Computed values

O_i defect in amorphous In-Ga-Zn oxide, cation ratio In:Ga:Zn = 3:2:1, at a site where it rests at charge 0 as a peroxide ion, with O bonded to Zn at 2.10 Å, In at 2.13 Å, In at 2.37 Å, and O bonded to Ga at 2.08 Å, In at 2.27 Å, In at 2.58 Å, Fermi level at the conduction band minimum, against ½O2 by DFT-r2SCAN (remark: a learned potential made the glass; not checked against measurements, and a related check on crystals missed; one site in one model) => formation energy of the defect in the 0 charge state 0.76 eV, formation energy of the defect in the -2 charge state -0.34 eV